Simulation summary

At the r²SCAN level, a Ga2Al3As5(010) slab [Cm, No. 8] (6.0 Å thick film) shows a surface formation energy of 0.85 J/m².
At the r²SCAN level, a NbIr(001) slab [P21/m, No. 11] (4.9 Å thick film) (remark: doubtful: it includes the strain energy of another functional's geometry) shows a surface formation energy of 2.12 J/m².
According to HSE06, a CdZnS2(110) slab [Pmc21, No. 26] (10.2 Å thick film) has a surface formation energy of 0.38 J/m².
At the r²SCAN level, a TlHfSe2Cl(010) slab [P21/m, No. 11] (11.3 Å thick film) shows a surface formation energy of 0.34 J/m².